First-principles data

According to PBEsol, rhombohedral YSc2Al2N5 (R3m, no. 160) (remark: doubtful: the gap is so narrow that the bands may be inverted) has an electron effective mass of 0.30 m_e.
According to PET-OMat-S (machine-learned potential), orthorhombic Cu2GaAlSe4 (Aem2, no. 39) has a transverse speed of sound in a polycrystal of 2.272 km/s and an elastic Debye temperature of 267.9 K.
At the r2SCAN level, rhombohedral Cu2InGaO4 (R-3m, no. 166) shows an electron effective mass of 0.52 m_e.
At the rev-vdW-DF2+SOC level, Pt2Ni3 (I4/mmm) shows a calculated band gap of 0.00 eV.
According to r2SCAN, tetragonal MgIn2SiN4 (I-42m, no. 121) has a calculated band gap of 1.71 eV.
According to PET-OMat-S (machine-learned potential), Nb4Sn3 (I4/mmm) (remark: without LO-TO splitting) has a highest zone-center phonon of 211 cm-1.
According to r²SCAN-L, tetragonal ScPd6Te (P4/mmm, no. 123) has a density of states within about 0.2 eV of the Fermi level of 0.602 states/eV per atom.
According to PBEsol, monoclinic Rh3ReAs4 (Pm, no. 6) (+2% biaxial strain parallel to (001), zero out-of-plane strain) has a density of states within about 0.2 eV of the Fermi level of 0.573 states/eV per atom, an energy relative to the unstrained cell of 15.87 meV/atom and a mean in-plane stress, positive in tension of 7.792 GPa.
At the r²SCAN+D3(BJ) level, triclinic C12H4I4Te2S4 (P-1, no. 2) shows an electron effective mass of 0.65 m_e.
At the PBEsol level, tetragonal SrIr2P2 (I4/mmm, no. 139) ([110] axis strained uniaxially by -1.5%) shows a density of states within about 0.2 eV of the Fermi level of 0.385 states/eV per atom, an energy relative to the unstrained cell of 3.848 meV/atom and a uniaxial stress, positive in tension of -4.674 GPa.
According to SG4, rhombohedral MgZn6S6Se (R3m, no. 160) (pressurized to 1.5 GPa) has a hole mass (harmonic mean over directions) of 0.420 m_e.
At the SevenNet-l3i5 (machine-learned potential) level, rhombohedral HgZn4S2Se3 (R3m, no. 160) shows a lowest optical phonon at the zone centre (negative if imaginary) of 25.30 cm⁻¹.